Calculated properties

Calculations on Mg on Al's site next to O on N's site in wurtzite AlN in P63mc (charge +1, spin 1/2, about Cs symmetry, nucleus: Al with 4 N at 1.87 to 1.91 Å, 1.91 Å from the atom with the most spin, mean of 2 alike) with DD-PBE0 on HSE06 geometries yield a ²⁷Al CQ of 5.69 MHz and a local spin population from Voronoi analysis of -0.005 electrons.
Calculations on the N-Y pair (N_O–Y_Al) in sapphire (Al₂O₃) (charge 0, spin 1/2, about C1 symmetry, nucleus: Al with 5 O at 1.86 to 2.00 Å and 1 N at 1.88 Å, 1.88 Å from the atom with the most spin) with HSE06 yield a ²⁷Al CQ of -7.59 MHz, a η of 0.27, a local spin population from Voronoi analysis of 0.000 electrons, an atomic s spin population ρs (PAW sphere) of -0.003 electrons, a PAW-sphere p spin population of the atom of -0.005 electrons and an atomic d spin population ρd (PAW sphere) of 0.001 electrons.